Computed values

| formula | space group | case | method | remark | result |
|---|---|---|---|---|---|
| CoRh3Pt2Al8 | Cm, no. 8 | - | PBEsol | - | formation energy -0.86 eV/atom |
| Y2ZnAl | P4/mmm, no. 123 | neutral H interstitial, vs. pure elements, 32 atoms/cell | SOGGA | doubtful: it includes the strain energy of another functional's geometry | formation energy -0.44 eV |
| TaCo | P63/mmc | (10-10) surface, 8.6 Å film | r2SCAN | - | work function 4.50 eV |
| PVS4 | P-1, no. 2 | - | r²SCAN+D3(BJ) | - | density of states within about 0.4 eV of the Fermi level 0.155 states/eV per atom; largest spin moment on one atom 1.450 μB |
| La3Al3Ga2SnO14 | P321, no. 150 | - | EV93 | - | mean electron effective mass 0.57 m_e |
| Sc2Pd3Sn2 | R3m, no. 160 | neutral missing Pd atom (14-fold site), supercell of 28 atoms | HSE06 | - | density of states within about 0.4 eV of the Fermi level 0.461 states/eV per atom |
| Ti2CF2 MXene | - | neutral missing C atom, vs. pure elements, 35 atoms/cell | HSE06+D3(BJ) | doubtful: it includes the strain energy of another functional's geometry | formation energy 3.75 eV |
| Li2UBr6 | C2/m, no. 12 | - | N12 | - | net magnetic moment 0.22 μB/atom |
| Gd2S3-type Sc2O3(100) surface | - | 8.4 Å thick film | LDA | - | ionization energy 6.60 eV |
| Mg2InN(11-20) surface | R-3m, no. 166 | 4.8 Å thick film | PBEsol | - | surface energy 1.29 J/m2 |
| KAs | P212121 | (001) surface, 11.5 Å film | WC | doubtful: it includes the strain energy of another functional's geometry | surface energy 0.23 J/m2 |
| rock salt InN | - | Pd dopant on an In site, 12.5% Pd-doped | TASK | doubtful: a missing or small moment may come from starting with too little spin, or none | calculated gap between filled and empty levels 0.000 eV |